DFT results

Formula & Symmetry & Case & Method & Remark & Formation enthalpy [eV atom⁻¹] & expt. \\
\hline
TlI-type AgCl & Cmcm & - & PBEsol & doubtful: it includes the strain energy of another functional's geometry & -0.39 & AgCl (Fm-3m): formation enthalpy = -127 kJ/mol (298.15 K) \\
KAgSiF6 & F-43m & - & PBEsol & doubtful: it includes the strain energy of another functional's geometry & -2.70 & - \\
trigonal As2 Ga1 In3 Sb2 & P3m1 & - & PBE & - & -0.14 & - \\
orthorhombic Li4 Mg2 Si1 Sn1 & Cmm2 & - & PBEsol & - & -0.32 & - \\
hexagonal Al3 Cu5 & P$\bar{6}$m2 & - & PW91 & doubtful: it includes the strain energy of another functional's geometry & -0.15 & - \\
Sc2InGaO6 & R3 & - & MACE-MPA-0 (machine-learned potential) & - & -2.74 & - \\
monoclinic Co1 Ge1 Pt1 Si1 & P2$_1$/m & - & PET-OMat-S (machine-learned potential) & - & -0.49 & - \\
monoclinic As2 Mo1 & C2/m & starting from the C2 structure & PBEsol & - & -0.32 & - \\